r2SCAN+rVV10 predicts that rhombohedral Cd₂EuI₆ (No. 166) has a formation energy from the elements of -1.07 eV per atom.

r2SCAN+rVV10 gives tetragonal Cl₂GeI₂Tl₂ (No. 139) a Bader partial charge averaged over Tl sites of 0.69 e, a Bader partial charge averaged over Ge sites of 1.04 e, a Bader partial charge averaged over I sites of -0.54 e and a Bader partial charge averaged over Cl sites of -0.67 e.

r2SCAN+U+rVV10 predicts that K2MoI2Cl4 (C2/m) has an E_hull of 98 meV per atom, a mass density of 3.39 g cm⁻³ and a SOC-corrected formation energy of -1.393 eV per atom.

r2SCAN meta-GGA predicts that alpha-pentatantalum trisilicide has a resistivity–mean free path product along the worst axis of 28.2 ×10⁻¹⁶ Ω m².

r2SCAN meta-GGA predicts that BiCuS2 (Pm) has a sulfur 3p band centre (filled states only, valence band top at zero) of -3.62 eV.

r2SCAN meta-GGA gives Fe2RuGe (Pmmm) an ε_1 at 633 nm of 3.6 and an imaginary permittivity ε″ at 633 nm of 27.

r2SCAN+rVV10 shifted to the HSE06 gap predicts that monoclinic Bi₂DyNa₃Se₆ (No. 12) has a long-wavelength limit of the optical refractive index n_∞ of 2.86, an electronic contribution to the dielectric constant of 8.21, a refractive index n (λ = 589 nm) of 3.24, a long-wavelength refractive-index anisotropy of 0.237, a birefringence (λ = 589 nm) of 0.375 and a photon energy at which the direct absorption coefficient reaches 1 μm⁻¹ of 2.89 eV.

r2SCAN meta-GGA predicts that orthorhombic SiTaZr (No. 62) has a mean ε2 over 800–2500 nm (interband only, no Drude term) of 34.

r2SCAN meta-GGA predicts that monoclinic AsPd₆Sr₂Zn (No. 12) has a Sr 4d PDOS at E_F (states/eV/Sr atom) of 0.14, a Pd 4d PDOS at E_F (states/eV/Pd atom) of 0.23, a Zn 3d PDOS at E_F (states/eV/Zn atom) of 0.010, an As 4s PDOS at E_F (states/eV/As atom) of 0.031 and an As 4p PDOS at E_F (states/eV/As atom) of 0.68.

r2SCAN+rVV10 predicts that orthorhombic KCaAsO₄·8H₂O (No. 38) has an electron effective mass along c of 0.55 m_0, an electron m* (∥ b) of 0.55 m_0 and an electron effective mass along the a axis of 0.57 m_0.

r2SCAN+rVV10 predicts that tetragonal BiCaY (No. 139) has a Ca 3d PDOS at E_F (states/eV/Ca atom) of 0.22, an Y 4d PDOS at E_F (states/eV/Y atom) of 0.84, a Bi 6s PDOS at E_F (states/eV/Bi atom) of 0.005 and a Bi 6p PDOS at E_F (states/eV/Bi atom) of 0.070.

r2SCAN+rVV10 gives trigonal Cl₆MgRbTl (No. 149) a ΔE(VB1–VB2) of 0.00 eV.